First-principles data

HISS gives ScAgF4 (P21/c) a calculated lowest direct bandgap of 5.315 eV and a hole effective mass m<sub>h</sub>* harmonically averaged over directions of 2.965 m0.

r2SCAN+D3(BJ)-ATM gives a 2D sheet of La<sub>2</sub>GeI<sub>2</sub> (R-3m) (2L) a calculated lowest direct bandgap of 0.651 eV.

HSE06 predicts that the (010) surface of Cs2PdS2 (Immm) (7.4 Å film) has a calculated lowest direct bandgap of 2.127 eV.

HSE06@PBE gives wurtzite aluminum phosphide (P6<sub>3</sub>mc) a calculated lowest direct bandgap of 3.228 eV. Experimentally, AlP (zincblende, F-43m) has a smallest direct gap of 3.62 eV (300 K, excitonic gap, photoluminescence).